DFT results

- K4MgCdO4 (I222): r2SCAN atomic volume 18.1 Å3/atom
- Al₃Cd₂ (P3̄m1, #164): r2SCAN+rVV10 atomic volume 18.4 Å3/atom
- Cu₂GaLaSe₄ (I4̄2m, #121): r2SCAN+rVV10 atomic volume 22.0 Å3/atom
- As₂VZr₂ (I4/mmm, #139): r2SCAN+rVV10 atomic volume 17.9 Å3/atom